DFT results

compound  space group  case  theory  remark  result
RuO4 adsorbed on hydroxylated monoclinic HfO2(-111), with 2.3 terminal OH, 2.3 bridging OH and 2.3 H2O per nm²  -  coverage 0.76 per nm², intact  r2SCAN+rVV10  a bond of the surface opens  d_min(Ru_ads-O_surf) 2.19 Å; d_min(O_ads-Hf_surf) 2.19 Å; O-H(surf)···O hydrogen bond length (shortest, H···O) 1.84 Å; maximum adsorption-induced Ru–O bond length change 0.124 Å
product complex for the gas-phase ligand-exchange reaction Ir(CH2CHCH2)(CO)3 + BH3 → IrH(CO)3 + BH2CH2CHCH2  -  S = 0  ωB97X-D3(BJ)  -  B-C internuclear distance for the bond formed in going from reactants to products 1.58 Å; Mayer bond order (MBO) of the B–C bond created during the reaction 1.04
Y_ad on free-standing ML h-BN  -  -  r2SCAN+rVV10  such values missed their lab check  E(+/2+) - E_VBM -1.11 eV; ε(+2/+1) − E_vac -7.15 eV; E(0/+) - E_VBM 2.11 eV; ε(+1/0) − E_vac -3.93 eV
Ru(0001) (clean surface)  -  B atom (bonded to 3 H, and to 3 Ru of the surface) of intact adsorbed BH3, adsorption density 0.99 nm⁻²  r2SCAN+rVV10  -  shortest B–H bond 1.31 Å; largest bond length d(B–H) 1.32 Å; length of the B-Ru bond to the substrate 2.13 Å; vertical position with respect to the top non-H surface atom prior to adsorption 1.4 Å
Ga vacancy near the interface of Al2O3 on GaN(0001)  -  6.1-Å depth in GaN relative to interface 1, (0001) (Ga-polar) GaN face adjoining Al2O3, bonded to 4 N atoms  HISS  one site in one model; a broken-symmetry spin state; the same calculation in HSE06 missed its lab check  U_eff (q = 0) 0.49 eV
amorphous In-Ga-Zn-O (In:Ga:Zn = 3:1:2)  -  Ga atom (bonded to 4 O; 3.08 Å from the defect) at interstitial H (charge +1; as a hydroxyl; nearest metals In at 2.6 Å, In at 2.7 Å, Ga at 2.9 Å, In at 3.0 Å and Ga at 3.1 Å)  LAK on r2SCAN geometries  such values missed their lab check; a learned potential made the glass  ⁷¹Ga quadrupole coupling constant (C_Q) -19.8 MHz
the gas-phase reaction GaCp → Ga + Cp  -  -  a collision-limit estimate on ωB97M-V//PBE0-D3(BJ)  not checked against measurements  maximum possible log10 k∞ at 200 °C, k∞ in s⁻¹ -21.0; maximum possible log10 k∞ at 300 °C, k∞ in s⁻¹ -14.3; maximum possible log10 k∞ at 400 °C, k∞ in s⁻¹ -9.5
cubic Ta (tantalum)  Im-3m  Se(Ta) defect  RPBE + defect scattering theory  -  dρ_0/dc (c → 0) 6.68 μΩ cm per at.%
aqueous [Cu(CH4N2S)(H2O)3]⁺  -  distorted tetrahedral, singlet, ligand bound by 1 S; ligand, in any protonation state: thiourea  ωB97M-V/SMD//B3LYP-D4 with no outer waters  -  Wiberg bond index (WBI) for Cu–S(ligand) 0.34; smallest Wiberg bond order among the Cu–OH2 bonds 0.07; highest WBI among the Cu–H2O bonds 0.10
perovskite phase of SrGeO3  -  I4/mcm phase, no external stress, a ≤ b ≤ c in pseudocubic notation  LDA  the same calculation in r2SCAN+rVV10 missed its lab check; its symmetry isn't settled; the gap is narrow, which makes responses unsure  a-axis soft-mode contribution normalized to the a-axis ionic dielectric constant 0.20; soft-mode share of the b-axis lattice permittivity 0.20; c-axis soft-mode contribution normalized to the c-axis ionic dielectric constant 0.14
electron ionization of gaseous LiF with loss of a neutral fluorine atom to leave Li⁺ + 2e⁻  -  -  ωB97M-V//ωB97X-D3(BJ)  not checked against measurements  thermochemical reaction threshold ΔE(0 K) 11.24 eV
the transition state of the gas-phase ligand exchange Ru(MeCp)2 + AlH3 → RuH(MeCp) + AlH2(MeCp)  -  singlet path, step 1 of 2  ωB97X-D3(BJ)  -  Al-C internuclear distance for the bond formed in going from reactants to products 2.24 Å; Mayer bond order (MBO) of the Al–C bond created during the reaction 0.47